DFT results

Crystal, System, Functional, Remark, ΔH_298 with respect to the isolated reactants [kJ mol⁻¹]
product complex of the vapor-phase ligand redistribution GaF3 + Al(CH3)2Cl → GaClF2 + Al(CH3)2F, singlet, PBE0-D3(BJ)//ωB97X-D3(BJ), not checked against measurements, -230.7
the reactant complex of the gas-phase ligand exchange SiH3N(CH3)2 + Zn(C2H5)2 → SiH3CH2CH3 + Zn(N(CH3)2)(C2H5), singlet, r²SCAN-D4//ωB97X-D3(BJ), not checked against measurements, -30.6
an intermediate of the gas-phase silylation RhCp(CO)2 + SiH4 → Rh(SiH3)(CO)2 + CpH, "singlet, whose only reacting bonds are the old Rh-C and the new Rh-Si", r²SCAN-D4//ωB97X-D3(BJ), not checked against measurements, 55.4
the reactant complex of the gas-phase reaction MoO2Br2 + Si(CH3)(OSiH3)3 → MoO2(CH3)Br + SiBr(OSiH3)3, singlet; second reactant: a molecular model of a methyl; surface modeled: a low-k organosilicate, ωB97M-V//ωB97X-D3(BJ), not checked against measurements, -35.5